First-principles data

formula	case	theory	remark	Ti 2p3/2 BE (vs. E_F, one-point calibration to experiment) [eV]
clean TiN(100)	surface Ti atom (bonded to 5 N, and to O of the adsorbate; 0.2 Å above the adsorbate-free surface's top heavy atom) beside the adsorbed product of the step H2O → OH* + H* (H2O dissociates at a bond to H), coverage 0.86 per nm²	RPBE ΔSCF on r2SCAN+rVV10 geometries	its lab check passed, but had no case like this; its calibration, in a metal, may not carry over; the product may have lower forms	455.51